With LDA, we obtain for Y4Ag3Hg in P4/mmm a density of states N(E) averaged over approximately EF ± 0.2 eV of 0.774 states/eV per atom.
With MACE-MPA-0 (machine-learned potential), we obtain for In2PbMo2O8 in R-3m an atomic volume of 19.8 Å³/atom.
With HISS+SOC, we obtain for Nb6NiCu in Pm-3 an atomic volume of 16.3 Å³/atom.
With PBEsol, we obtain for In3AsSb2 in P-3m1 (P3m1-ordered, unlike-pair fraction 17%) (remark: doubtful: a label or description may not fit the structure that was computed) an E_f of -0.01 eV per atom.
With r2SCAN, we obtain for MgCdHg2Se4 in P-1 (+1.2% biaxial strain in the (010) plane) an atomic volume of 27.3 Å³/atom.
With PBEsol, we obtain for MnNbGaC in P-6m2 an isotropic aggregate VS of 3.479 km/s and an elastic Debye temperature θD of 498.7 K.
With PET-OMat-S (machine-learned potential), we obtain for ScCo3B2 in P6/mmm (+2.25% shear deformation between [11-20] and [0001]) a strain energy Es of 2.430 meV atom⁻¹ and a shear stress of 3.349 GPa.
Calculations on Fe4Pt2Au3 in Imm2 with PET-OMat-S (machine-learned potential) yield a softest optical mode frequency at q = 0 (negative if unstable) of 45.30 1/cm.
Calculations on Zr2Ag2Mg3Sn in Fmmm with SevenNet-0 (machine-learned potential) yield a bulk modulus B0 of 77 GPa.
With r2SCAN, we obtain for Li2RhO3 in Immm a crystal density of 5.248 g/cm³, a mean nearest-neighbour distance of 1.958 angstrom, a unit-cell parameter a of 3.009 angstrom, a b-axis length of 3.902 angstrom, a cell length c of 8.880 angstrom and an average Rh-site bond length (6 nearest neighbors) of 1.999 angstrom.
With r2SCAN, we obtain for Zr2IrNiGe4 in Pm (+1.5% uniaxial deformation along [001]) a maximum distance from Ni to its first-shell neighbors of 2.463 angstrom and a mean transverse strain ε_trans of -0.606 %.
With mTASK, we obtain for KSbF4 in C2 (remark: doubtful) an effective mass of electrons of 1.67 m_e.
Calculations on Ti2PBi in P63/mmc (at the lattice parameters of Ti2PSb) with MS2 yield a density of states N(E) averaged over approximately EF ± 0.2 eV of 0.346 states/eV per atom.
With r²SCAN+rVV10, we obtain for WNb3S7Te in Pm (+2.4% biaxial strain in the (001) plane, other dimensions held) a density of states N(E) averaged over approximately EF ± 0.4 eV of 0.535 states/eV per atom, a strain energy Es of 16.52 meV atom⁻¹ and an average of the two in-plane principal stresses (tension taken as positive) of 5.379 GPa.
Calculations on Ru3Pt in Imm2 with r2SCAN yield a density of states N(E) averaged over approximately EF ± 0.2 eV of 1.045 states/eV per atom, a mean Fermi velocity ⟨vF⟩ of 4.017 10⁵ m/s, an arithmetic mean of the Voigt and Reuss shear moduli of 147.5 GPa, an aggregate Young's modulus Y (VRH) of 384.0 GPa, a ν (Hill average) of 0.301 and a longitudinal wave velocity of the polycrystalline aggregate of 5.910 km/s.
With DD-RSH-CAM, we obtain for Na3MnO4 in I-42m a net magnetic moment μ of 0.25 μ_B/atom.
Calculations on VTe2 in P63mc ((0001) plane strained biaxially by +2.25%) with rev-vdW-DF2 yield a lattice strain perpendicular to the (0001) planes of -2.890 %.
With r²SCAN+D3(BJ), we obtain for PbP2O6F2 in P-3 (remark: doubtful) a directionally averaged hole effective mass (harmonic mean) of 3.879 m_e.
Calculations on C12H8AgN5O3 in C2 with rVV10 (remark: doubtful) yield an effective mass of electrons of 2.65 m_e.
Calculations on Al7P6Sb in Cm (+1.5% uniaxial deformation along [010]) with PBEsol yield an effective mass of electrons of 0.33 m_e.
Calculations on LaCoGe in P4/nmm (ferromagnetic (001) sheets with alternating magnetization) with HISS (remark: doubtful: it includes the strain energy of another functional's geometry) yield an E − E(FM start) of -5.44 meV per Co atom.
With PBEsol, we obtain for NbCuTe2 in P21/m an atomic volume of 21.6 Å³/atom.
Calculations on LaInGa in P63/mmc with HSE06 yield a calculated bandgap energy of 0.00 eV.
Calculations on In2CuVS4 in Amm2 with PBEsol yield a density of states N(E) averaged over approximately EF ± 0.2 eV of 0.301 states/eV per atom, a spin polarization near the Fermi level of 37.61 % and a highest spin moment of any atom of 1.659 μ_B.